Compound & Symmetry & Method & Result \\
\hline
HfRh6In5 & #65 & r²SCAN & interband ε2 (0.5 eV) 33; interband ε2 (0.75 eV) 22; interband ε2 (1 eV) 27; interband ε2 (1.25 eV) 23; interband ε2 (1.5 eV) 18; interband ε2 (2 eV) 17 \\
Nb2PdSn & P21/m & r²SCAN & interband ε2 (0.5 eV) 80; interband ε2 (0.75 eV) 64; interband ε2 (1 eV) 51; interband ε2 (1.25 eV) 37; interband ε2 (1.5 eV) 32; interband ε2 (2 eV) 26 \\
V4Mo4Cr & #139 & r²SCAN & interband ε2 (0.5 eV) 71; interband ε2 (0.75 eV) 47; interband ε2 (1 eV) 44; interband ε2 (1.25 eV) 41; interband ε2 (1.5 eV) 34; interband ε2 (2 eV) 29 \\
TiTaTe4 & #164 & r²SCAN+rVV10 & interband ε2 (3 eV) 8.6; interband ε2 (5 eV) 7.9 \\
Pd8AuBi2 & #44 & r²SCAN & interband ε2 (3 eV) 11; interband ε2 (5 eV) 6.2 \\
K2CaInSb2 & #72 & r²SCAN+rVV10 & interband ε2 (3 eV) 9.1; interband ε2 (5 eV) 4.6 \\
ordered Hf0.2Ti0.8Se2 & #164 & r²SCAN+rVV10 & interband ε2 (3 eV) 6.8; interband ε2 (5 eV) 6.9 \\
SrMn4F12 & #229 & r²SCAN+U & interband ε2 (3 eV) 0.04; interband ε2 (5 eV) 0.03 \\